First-principles data

[PBEsol ΔSCF on r2SCAN+rVV10 geometries] bixbyite Y2O3 exposing an adsorbate-free (111) plane, C atom (in C5H7O2; bonded to 3 H and C; one of 2 alike) of reacted acetylacetone (enol) (split into C5H7O2 (on Y) and H (on O)), θ = 0.52 nm⁻² (remark: not checked against measurements; other products may be lower): core-level C 1s binding-energy shift relative to C bonded to 3 H and C in gaseous Hacac, a mean over 2 such atoms = -0.72 eV
[HSE06 ΔSCF on r2SCAN+rVV10 geometries] amorphous HfO2 surface at a coverage of 6.7 F atoms per nm², C atom (in CHO2; bonded to H and 2 O) of reacted HCOOH (split into CHO2 (on Hf) and H (on O)), θ = 0.84 nm⁻² (remark: not checked against measurements; one small patch, and a learned potential made the glass; the surface is metastable, as it has a lower form; other products may be lower; less sure, as electrons probably drifted into a level that the hole pulls down): C 1s CLS (ref. C bonded to H and 2 O in HCOOH gas) = -1.50 eV